{"formula": "CuAu-type CuInS₂", "case": "selenium on the indium site (SeIn), 1 in 8", "xc": "MS-PBEl", "total magnetic moment per cell [Bohr magnetons]": 0.999, "highest spin moment of any atom [Bohr magnetons]": 0.171}
{"formula": "scheelite-type SrMoO₄", "case": "ruthenium on the strontium site (RuSr), 1 in 4", "xc": "PBEsol+SOC", "total magnetic moment per cell [Bohr magnetons]": 3.983, "highest spin moment of any atom [Bohr magnetons]": 3.180, "maximum magnitude of the site-projected orbital moment [Bohr magnetons]": 0.290}
{"formula": "strontium gallium sulfide SrGa₂S₄", "sg": "Cccm", "case": "arsenic on the sulfur site (AsS) (site 1 of 2), 1 in 32", "xc": "r2SCAN+D3(BJ)-ATM", "total magnetic moment per cell [Bohr magnetons]": 1, "highest spin moment of any atom [Bohr magnetons]": 0.409}
{"formula": "Ba₂CN₂BrI", "sg": "Cm", "case": "neutral antisite carbon on the bromine sublattice (CBr), 28-atom cell", "xc": "r2SCAN meta-GGA", "total magnetic moment per cell [Bohr magnetons]": 3, "highest spin moment of any atom [Bohr magnetons]": 2.405}
{"formula": "sodium zinc tin sulfide Na₂ZnSn₂S₆", "sg": "Fdd2", "case": "indium on the tin site (InSn), 1 in 8", "xc": "vdW-DF2", "total magnetic moment per cell [Bohr magnetons]": 0.996, "highest spin moment of any atom [Bohr magnetons]": 0.363}
{"formula": "LaMnSbO₆", "sg": "P312", "case": "neutral oxygen interstitial (Oᵢ), 27-atom cell", "xc": "TASK", "total magnetic moment per cell [Bohr magnetons]": 9, "highest spin moment of any atom [Bohr magnetons]": 3.070}
{"formula": "Nb₂Si₂₅C₂₇", "sg": "I4̄m2", "case": "middle pair", "xc": "r2SCAN meta-GGA", "remark": "doubtful: the moment doesn't fit the electron count, so bands are partly filled on this k-mesh", "total magnetic moment per cell [Bohr magnetons]": 0.666, "highest spin moment of any atom [Bohr magnetons]": 0.159}
{"formula": "Fe₃B₇O₁₃Cl", "sg": "R3c", "case": "neutral vacancy on the boron sublattice (VB) (site 2 of 3), 48-atom cell", "xc": "DFT-LDA", "total magnetic moment per cell [Bohr magnetons]": 27, "highest spin moment of any atom [Bohr magnetons]": 3.317}
{"formula": "TiS₂I₂", "case": "antimony on the sulfur site (SbS) (site 1 of 2) in a sheet, 1 in 12", "xc": "vdW-DF-C09", "total magnetic moment per cell [Bohr magnetons]": 1, "highest spin moment of any atom [Bohr magnetons]": 0.318}
{"formula": "WMo₃SSe₇", "sg": "Pm", "case": "iron on the molybdenum site (FeMo) (site 1 of 3), 1 in 12", "xc": "r2SCAN+rVV10", "total magnetic moment per cell [Bohr magnetons]": 2, "highest spin moment of any atom [Bohr magnetons]": 1.932}
{"formula": "rubidium silver platinum fluoride RbAgPtF₆", "sg": "P312", "case": "oxygen on the fluorine site (OF), 16.7% O", "xc": "r2SCAN+D3(BJ)-ATM", "total magnetic moment per cell [Bohr magnetons]": 1, "highest spin moment of any atom [Bohr magnetons]": 0.444}
{"formula": "NiC₄N₆", "sg": "P4₂/mnm", "case": "gallium on the carbon site (GaC), 1 in 16", "xc": "r2SCAN+rVV10", "total magnetic moment per cell [Bohr magnetons]": 7, "highest spin moment of any atom [Bohr magnetons]": 1.671}